Computed values

formula; case; functional; remark; result
O(2×2)/Ru(0001) surface with hcp-site O at 1/4 ML coverage; "surface Ru atom (bonded to 9 Ru, and to I and Ti of the adsorbate; 1.1 Å below the adsorbate-free surface's top heavy atom; one of 2 alike) beside intact adsorbed TiI4, surface coverage 0.99 nm⁻²"; r²SCAN ΔSCF on r²SCAN+rVV10 geometries; "its lab check passed, but had no case like this; partly dissociated, with a bond stretched by over 18%; at best metastable, as a reacted form is lower; a bond of the surface opens"; "Ru 3d5/2 core-level binding energy relative to EF (calibrated against one experimental peak) 279.74 eV; binding energy offset of the ruthenium 3d5/2 photoemission peak from the substrate's own peak -0.26 eV; Ru 3d5/2 BE shift from the substrate line (initial-state part only) -0.23 eV; relaxation contribution to the Ru 3d5/2 chemical shift with respect to the substrate peak -0.03 eV"
bare RuAl(110) surface; "surface Ru atom (bonded to 6 Al and 4 Ru, and to C of the adsorbate; 0.1 Å above the adsorbate-free surface's top heavy atom; one of 2 alike) beside reacted HfCp(NMe2)3 (split into C11H22HfN3 (on Al and Ru) and H (on Ru)), surface coverage 1.00 nm⁻²"; RPBE ΔSCF on r²SCAN+rVV10 geometries; "its lab check passed, but had no case like this; its calibration, in a metal, may not carry over; other products may be lower"; Ru 3d5/2 core-level binding energy relative to EF (calibrated against one experimental peak) 278.63 eV